Simulation summary

PbZrO₃ (lead(II) zirconate) in Amm2, +1.6% biaxial strain parallel to (010), zero out-of-plane strain by r²SCAN -> electron effective mass 0.37 m_e
VHfO₄ in Pmn2₁ by revTPSS -> density of states N(E) averaged over approximately E_F ± 0.4 eV 0.267 states/eV per atom, maximum spin magnetic moment on a single atom 0.981 Bohr magnetons
CdI2-type magnesium dibromide, -0.5% (0001) biaxial strain by PET-OMat-S+D3(BJ) (machine-learned potential) -> E(ε) − E(0) 0.329 meV per atom, mean in-plane stress (negative in compression) -0.409 GPa
GeSb₂SeTe₃, two-dimensional structure, uniaxial strain ε_xx = +2%, x ∥ shortest lattice vector by PBE0@PBE -> calculated lowest direct bandgap 1.737 eV
SbSeS in C2/m by PET-OMat-S+D3(BJ) (machine-learned potential) -> lowest q = 0 optical phonon frequency ν_opt (minus sign if imaginary) 27.64 cm^-1
Al₆Pt₂NiRu₃ in Cmmm by r²SCAN -> average volume per atom 13 Å^3/atom
ordered ZnS₀.₈₇₅Se₀.₁₂₅ in P3m1, -1.5% (0001) biaxial strain by GGA-PBE -> E(ε) − E(0) 4.761 meV per atom, mean in-plane stress (negative in compression) -2.244 GPa
HfZr3Se8 in Cmmm by GGA-PBEsol -> density of states N(E) averaged over approximately E_F ± 0.4 eV 0.445 states/eV per atom